Computed values

Task: estimate the DFT (r2SCAN) result for K7SrGd2B15O30 (R32).
Answer: spin splitting between the valence band edges 0.18 eV and onset of opposite-spin states above the bottom of the conduction band 0.01 eV